scalar-relativistic MP2 run on an isolated pair of neutral Na and Br atoms, lowest electronic state found, head-on collision, by centre-of-mass energy (remark: not checked against measurements) finished: minimum internuclear distance at a collision energy of 1 eV = 1.745 Å, minimum internuclear distance at a collision energy of 3 eV = 1.661 Å, minimum internuclear distance at a collision energy of 10 eV = 1.472 Å, minimum internuclear distance at a collision energy of 30 eV = 1.200 Å, minimum internuclear distance at a collision energy of 100 eV = 0.901 Å, minimum internuclear distance at a collision energy of 300 eV = 0.682 Å
ωB97M-V//ωB97X-D3(BJ) run on gas-phase dissociative electron attachment e⁻ + tBuNHNH2 → tBu⁻ + N2H3, parent molecule: tert-butylhydrazine (remark: not checked against measurements) finished: thermochemical threshold E_th(0 K) = 2.86 eV
PBE0-D3(BJ)/SMD//B3LYP-D4 run on aqueous cleavage of the Si-Si bond of Si(AsH2)(SiH3)(OH)-SiH3 (a cluster model of silicon with arsenic) by OH⁻, 3 extra explicit H2O, [etchant] = 1 M, associative pathway (remark: this method missed its lab check) finished: ΔG_RC relative to isolated reactants (T = 25 °C) = -15.7 kJ/mol, G(TS1) − G(separated reactants) for Si–O formation at 25 °C = 45.6 kJ/mol, ΔG for forming the first intermediate, an adduct, from the separate reactants at 25 °C = 8.3 kJ/mol, Gibbs energy change from the separated reactants to transition state 2 (Si–Si bond scission) at 25 °C = 32.8 kJ/mol, relative Gibbs energy ΔG of INT2 (bond cleaved, incoming group bound to the central atom, 25 °C, separated reactants as zero) = 6.4 kJ/mol, G(TS3, H transfer) − G(isolated reactants) at 25 °C = 2.6 kJ/mol
r2SCAN run on Mo substituting for Si at the asymmetric 60° grain boundary (-9 3 4)/(-5 -1 20) in C11b MoSi2, minimum-energy configuration among those tested, 1.66 antisite atoms/nm² (remark: not checked against measurements; a lower structure may exist) finished: mean E_seg per antisite atom (vs. substitutional site in bulk MoSi2, negative = bound) = -3.88 eV
HSE06 run on C vacancy near the interface of SiO2 on 4H-SiC(11-20), in 4H-SiC, 6.8 Å from interface 2, site coordinated by 4 Si (remark: one site in one model; this method missed its lab check) finished: vertical transition level for charge +1 to 0 above the VBM of 4H-SiC = 2.31 eV, ionic relaxation energy in charge state 0 after a vertical transition from charge state +1 = 0.69 eV, vertical transition level for charge 0 to +1 above the VBM of 4H-SiC = 0.89 eV, ionic relaxation energy in charge state +1 after a vertical transition from charge state 0 = 0.73 eV, 1D configuration coordinate offset ΔQ, charge states +1/0 = 2.4 amu^½ Å
PBEsol + Boltzmann transport run on CsCl-structured NiAl(110) with 1 Ta adatom/cell, surface area per cell: 93 Å² (remark: the same calculation in r2SCAN missed its lab check on pure metals) finished: surface diffuseness 1 − p (0 = fully specular) = 0.644, surface-scattering contribution to the resistivity–thickness product per surface, thick-film limit, averaged over current directions = 8.86 μΩ cm nm, excess resistivity × film thickness per surface, thick-film limit, for current flow along [001] = 6.40 μΩ cm nm, excess resistivity × film thickness per surface, thick-film limit, for current flow along [1-10] = 11.33 μΩ cm nm, per-defect diffuse scattering cross section = 41.9 Å², added resistivity × thickness versus the clean surface, scaled to one defect per nm² = 5.77 μΩ cm nm
r2SCAN run on α-Ge, As_i migration, path: the lowest for long-range travel, charge 0 (remark: a rival form or path lies close; this method missed its lab check) finished: migration volume ΔV_m = ∂E_m/∂P = 1.5 Å³, rate of change of the diffusion barrier with equibiaxial tensile strain in the (001) plane, lowest value over orientations = -79 meV/%, dE_m/dε for in-plane biaxial strain, (001) plane (ε > 0 in tension, max. over orientations) = 133 meV/%, min. dE_m/dε over orientations (uniaxial stress ∥ [110], tensile ε > 0) = -46 meV/%, highest change in migration barrier per unit tensile strain over all orientations, uniaxial stress along [110] = 85 meV/%
HSE06 on r2SCAN geometries run on In2O3 (amorphous), O atom (bonded to 4 In; to 3 In without the defect; 3.24 Å from the defect) at interstitial H (charge -1; as H on metal; nearest metals In at 1.9 Å, In at 1.9 Å, In at 2.7 Å, In at 2.7 Å and In at 3.4 Å) (remark: such values missed their lab check; a learned potential made the glass; usually not the lowest form at this charge; includes a lasting rearrangement of the glass) finished: nuclear quadrupole coupling constant C_Q of ¹⁷O = -2.31 MHz
B3LYP-D4/C-PCM run on 1st TS of Ge-Si scission in SiGe wet etching (etchant HF, water solvent, cluster model Ge(OH)2F-SiH3), 3 further explicit waters, etchant at 1 mol/L, associative path; at this point: Ge-F forms and 2 H transfers finished: d(Ge–Si) for the bond to the leaving group = 2.388 Å, magnitude of the imaginary wavenumber = 141 cm-1, forming Ge–F bond distance = 2.430 Å, entering group–reaction centre–leaving group angle = 77 deg
PBEsol (partly with r2SCAN force constants) + T-matrix and Boltzmann transport run on diamond (C), substitutional N atom, q = +1, defect density 1×10²⁰ cm⁻³, without phonon-carrier scattering (remark: the same calculation in r2SCAN missed its lab check on dopants that give free carriers) finished: κ_L (300 K, defect mass perturbation only) = 2220 W/m-K, lattice thermal conductivity at room temperature with defect scattering from force-constant changes only = 1980 W/m-K
HSE06 run on β-N4Si3 in P63/m, no. 176, Se atom occupying a N lattice site, N site at Wyckoff position 2c (3-fold axis), q = +1 (remark: its small supercell probably lowers the symmetry) finished: smallest eigenvalue of the on-site force-constant matrix of Se = 6.7 eV/Å², on-site force constant of Se along the intermediate principal axis = 30.7 eV/Å², on-site force constant of Se along the stiffest direction = 30.7 eV/Å²
r2SCAN+rVV10 run on monoclinic (P21/c) Hf0.5Zr0.5O2 with Sr on 6.25% of the cation sites and compensating vacancies on 3.12% of the O sites, stress-free, one quasi-random Hf15Zr15Sr2O62 cell (remark: not checked against measurements) finished: shortest edge length of the pseudo-cubic unit cell = 5.113 Å, median of the three pseudocubic lattice parameters = 5.244 Å, long-axis lattice parameter of the pseudocubic cell = 5.288 Å
r2SCAN on HSE06 geometries run on wurtzite ZnO in P63mc, vacancy of Zn, charge 0, spin 1, about Cs symmetry, nucleus: Zn with 4 O at 1.94 to 2.00 Å, 2.0 Å from the atom with the most spin, mean of 2 alike, the higher in isotropic coupling's size of 2 such (remark: the isotropic part lacks core polarization) finished: isotropic part of the zinc-67 hyperfine coupling = -10.2 MHz, ⁶⁷Zn anisotropic hyperfine constant b (A∥ = a + 2b) = -1.13 MHz
r2SCAN+rVV10 with PBEsol's Born charges and ε∞ run on (111)-oriented SrTiO3/CaTiO3 perovskite superlattice, 2 and 2 cation planes in turn, stress-free, space group P1, pseudocubic axes a ≤ b ≤ c, single domain at 0 K and fixed strain (remark: this method missed its lab check; functionals disagree on whether it's polar; seems to include a switch that may be irreversible; the cell is polar, so this may be a frozen ferroelectric's response; omits the quantum motion that keeps real SrTiO3 non-polar) finished: mean out-of-plane relative permittivity over a field sweep of ±1 MV cm⁻¹ = 282, polarization induced by 1 MV/cm (normal to the layers, in the stiffer sense) = 20.69 μC/cm², energy density stored at 1 MV/cm (normal to the layers, in the stiffer sense) = 6.68 J/cm³, polarization induced by 1 MV/cm (normal to the layers, in the softer sense) = 29.07 μC/cm², energy density stored at 1 MV/cm (normal to the layers, in the softer sense) = 6.63 J/cm³
RPBE//r2SCAN+rVV10 run on Mo(110) clean surface, reaction InMe3 → InMe2* + Me* (dissociative adsorption), surface cell area 1.12 nm² (remark: not checked against measurements; other bonds change too) finished: overall reaction energy, from the separated reactants to the product = -2.52 eV
HSE06+rVV10 on r2SCAN+rVV10 geometries run on Cr adatom on free-standing bicrystalline graphene with a pentagon-heptagon tilt boundary, θ = 21.8° (remark: not checked against measurements) finished: out-of-plane migration barrier through the layer from the landing site = 6.36 eV
optB88-vdW//rev-vdW-DF2 run on Al(acac)I* dissociation to AlI* and acac* on Al/Rh-terminated RhAl(110), acac: acetylacetonate (remark: the same calculation in rev-vdW-DF2 missed its lab check; a pose with a barely broken bond is lower) finished: E_TS − E_IS, with the adsorbed reactant as initial state = 1.63 eV
r2SCAN-D4/SMD//B3LYP-D4 run on the aqueous cleavage of the P-O bond of PO(OH)2-OSi(OH)3 (a cluster model of phosphosilicate glass) by HF with H3O⁺, 3 further explicit waters, etchant at 1 mol/L, its parts already together, associative path (remark: this method missed its lab check) finished: relative free energy of the product complex (PC) at 25 °C, with the sum of the isolated reactants set to zero = -6.2 kJ/mol
RPBE//r2SCAN+rVV10 run on initially bare (110)-oriented InP after a surface uptake of 8.2 × 10¹⁴ HF/cm², removal of one surface atom as InF3(g), surface unit cell of 1.47 nm² (remark: not checked against measurements; a rebuilt layer, which a real surface needn't reach; an upper bound) finished: minimum removal energy over the sites sampled, any ligands coming from the surface = 2.22 eV
rev-vdW-DF2 run on the reaction cyclo[C(CH2CH3)CH2CH2CHCH]* → EtCpH* + H* on Si-terminated IrSi(011) (axes b < a < c), EtCpH: 1-ethylcyclopentadiene (remark: not checked against measurements) finished: energy of reaction with all species adsorbed separately = 0.04 eV
LAK on r2SCAN geometries run on amorphous indium gallium zinc oxide with an atomic ratio of In:Ga:Zn = 5:1:3, H atom (of a hydroxyl; nearest O at 0.991 and 1.78 Å; its O has Zn at 2.00 Å (which has 3 O), Zn at 2.11 Å (4 O), Zn at 2.16 Å (5 O)) at interstitial H (charge -1; as a hydroxyl; nearest metals Zn at 2.3 Å, Zn at 2.6 Å, Zn at 2.6 Å, In at 2.7 Å and Ga at 3.0 Å) (remark: such values missed their lab check, which had only other elements; a learned potential made the glass; it may ionize in a larger cell; metals trap two of the electrons, and in HSE06 such forms are almost never as stable as charge +1) finished: electric quadrupole coupling constant C_Q of the ²H nucleus = 0.219 MHz, electric field gradient asymmetry parameter = 0.05
r2SCAN+rVV10 run on Si0.5Ge0.5(100)-(2×1), with one H on each dimer atom, reaction Ge-H* + SiH3Me → Ge-SiH2Me* + H2 (SiH3Me = methylsilane), 1.22 nm² cell (remark: this method missed its lab check on barriers; one random arrangement of the alloy) finished: E_TS − E_IS, with the adsorbed state as initial state (IS) = 1.98 eV, saddle-point energy relative to the isolated reactants = 1.73 eV
r2SCAN+rVV10 run on Si(100)-(2×1), with one H on each dimer atom, reaction Si-H* + MoO2Cl2 → Si-(MoO2Cl2·H)*, 1.18 nm² cell (remark: this method missed its lab check on barriers; a lower, reacted state exists) finished: E_TS − E_IS, with the adsorbed state as initial state (IS) = 0.69 eV
HSE06 on r2SCAN geometries run on amorphous In-Ga-Zn oxide (In:Ga:Zn = 2:3:1), In atom (neighbours O at 2.03, 2.07, 2.07 and 2.13 Å; nearest metal Zn at 3.28 Å; 2.29 Å from the defect) at an O vacancy (charge +1; the missing O was bonded to 3 In; nearest metals In at 1.7 Å, In at 2.2 Å, In at 2.3 Å, Ga at 3.1 Å and Zn at 3.4 Å) (remark: a learned potential made the glass; this form is never the stable one in HSE06) finished: s-channel spin population in the atom's projector augmented-wave sphere = 0.012 electrons, p spin population ρ_p inside the atom's PAW sphere = 0.008 electrons, d-orbital spin population in the atom's PAW sphere = 0.004 electrons